Computed values

When rhombohedral CrLiSe2(11-20) [R-3m, no. 166] (d_slab = 7.3 Å) is calculated with r2SCAN, the valence band maximum below the vacuum level is 5.0 eV.

When trigonal O6PdPtSr(11-20) [P312, no. 149] (d_slab = 5.2 Å) is calculated with HSE06 (remark: doubtful: this k-mesh is coarse for a metal), the valence band maximum below the vacuum level is 7.3 eV.

We ran r2SCAN+rVV10 on the point defect Zn_Co in cubic Co4CuNb [F-43m, no. 216] (site fraction 1/16) and found that its N(E) within ~0.4 eV of EF is 0.868 states/eV per atom, its spin polarization ratio near the Fermi energy is -41.65 % and its largest atomic spin magnetic moment is 1.709 μB.

We ran PBEsol on the neutral point defect Pt_Al (site 1 of 3) in tetragonal Al4PdPt3Sr2 [P-4m2, no. 115] (relative to the pure elements, supercell of 30 atoms) and found that its defect formation energy is 0.9 eV.